DFT (PBEsol) run on Ga2TaSr3O9 (#164), point defect Ge_Ga, 1/4 substitution finished: substitution energy = -1.50 eV
hybrid DFT (HSE06) run on fluorite uranous oxide, point defect N_O, 1/16 substitution (remark: doubtful: it includes the strain energy of another functional's geometry) finished: substitution energy = 0.45 eV
r²SCAN+D4 run on CdZn3Se4 (Cm), B substituting for Zn (site 1 of 3), 1 in 12 finished: substitution energy = 3.77 eV
DFT (r2SCAN) run on CuAg2SiS4 (#82), point defect Sb_Cu, 1/4 substitution (remark: doubtful: it includes the strain energy of another functional's geometry) finished: substitution energy = 0.67 eV
MACE-MPA-0 (machine-learned potential) run on InPd6Ti (#123), point defect Mn_Ti, 1/4 substitution finished: substitution energy = 1.84 eV
MACE-MPA-0+D3(BJ) (machine-learned potential) run on TiZrHf2Se8 (#10), vanadium on the Hf site, 1/6 substitution finished: substitution energy = 2.33 eV
SOGGA11 run on wolframite-type ScNbO4 (P2/c), La substituting for Sc, 1 in 4 (remark: doubtful: the cell isn't fully relaxed) finished: substitution energy = 0.23 eV
r²SCAN+D3(BJ) run on Y2CS (R-3m), P substituting for C, 1 in 7 finished: substitution energy = -2.29 eV
DFT (r2SCAN) run on rocksalt zinc monoxide, point defect Nb_Zn, 1/16 substitution finished: substitution energy = 1.25 eV
SCAN+rVV10 run on GeSiC3 (#8), point defect B_C (site 6 of 6), 1/18 substitution (remark: doubtful: it includes the strain energy of another functional's geometry) finished: substitution energy = -2.51 eV
rMS-RPBEl run on AgCa2 (#139), point defect Li_Ag, 1/9 substitution (remark: doubtful: it includes the strain energy of another functional's geometry) finished: substitution energy = 0.62 eV
SevenNet-l3i5 (machine-learned potential) run on CdGaSbSe (R3m), Te substituting for Sb, 1 in 13 finished: substitution energy = -0.31 eV
PET-OMat-S (machine-learned potential) run on Ca2TiPt3Si4 (C222), Cu substituting for Pt (4-fold site), 1 in 9 finished: substitution energy = 1.68 eV
PET-MAD-S 1.6 (machine-learned potential) run on Ga5In4Zn (#1), point defect Cd_Ga (site 1 of 5), 1/15 substitution (remark: doubtful) finished: substitution energy = 0.21 eV
rVV10 run on ZrHfAsP (#187), point defect Se_P, 1/8 substitution (remark: doubtful: it includes the strain energy of another functional's geometry) finished: substitution energy = 0.86 eV
DFT (PBEsol) run on SnGe6 (P-1), Si substituting for Sn, 1 in 4 finished: substitution energy = -0.07 eV
TM run on hexagonal WSi2 (P6222), Be substituting for Si, 1 in 18 (remark: doubtful: it includes the strain energy of another functional's geometry) finished: substitution energy = -0.14 eV
r²SCAN+rVV10 run on Sn2GeSi11 (#8), point defect In_Sn (site 1 of 2), 1/6 substitution finished: substitution energy = 0.38 eV
MACE-MPA-0 (machine-learned potential) run on YBO2Se (Cmc21), S substituting for O (next to 2 B), 1 in 12 finished: substitution energy = 4.33 eV
DFT (r2SCAN) run on Al9Ni2 (#14), point defect Zn_Al (site 5 of 5), 1/36 substitution finished: substitution energy = 0.22 eV
PET-OMat-S (machine-learned potential) run on Ru2YLaSi2 (#99), point defect Ti_Y, 1/4 substitution finished: substitution energy = 1.09 eV
hybrid DFT (HSE06) run on Nb3CN2 (#187), point defect O_N (site 2 of 3), 1/16 substitution (remark: doubtful: it includes the strain energy of another functional's geometry) finished: substitution energy = -1.89 eV
MACE-MPA-0 (machine-learned potential) run on NiPd3 (#12), point defect Pt_Pd (site 1 of 3), 1/24 substitution finished: substitution energy = -0.20 eV
PET-OMat-S (machine-learned potential) run on Ti2WHfC4 (#166), point defect P_C (next to 3 Hf and 3 Ti), 1/16 substitution finished: substitution energy = 1.11 eV
DFT (r2SCAN) run on In3Ni2 (#164), point defect Ti_Ni, 1/12 substitution (remark: doubtful) finished: substitution energy = 1.01 eV
DFT (r2SCAN) run on K2SrBe2F8 (R-3m), Li substituting for Be, 1 in 8 (remark: doubtful) finished: substitution energy = 5.97 eV
hybrid DFT (HSE06) run on BiTl2YS4 (#10), point defect Sn_Bi, 1/4 substitution (remark: doubtful: it includes the strain energy of another functional's geometry) finished: substitution energy = 0.53 eV
DFT (r2SCAN) run on ZrCo2Zn (P4/mmm), Hg substituting for Zn, 1 in 8 finished: substitution energy = 0.94 eV
r²SCAN+D3(BJ)-ATM run on Pd3La2Ca (#123), point defect Sr_La, 1/8 substitution finished: substitution energy = 0.27 eV
rev-vdW-DF2 run on Sn4Ir4Ca3 (#121), point defect Sb_Sn, 1/12 substitution (remark: doubtful: it includes the strain energy of another functional's geometry) finished: substitution energy = -0.11 eV
BEEF-vdW run on TiAl3-type Pd3In (I4/mmm), Hg substituting for In, 1 in 8 (remark: doubtful: it includes the strain energy of another functional's geometry) finished: substitution energy = 1.40 eV
hybrid DFT (HSE06) run on Chevrel-phase Mo3Te4, point defect Bi_Mo, 1/12 substitution (remark: doubtful: it includes the strain energy of another functional's geometry) finished: substitution energy = 2.66 eV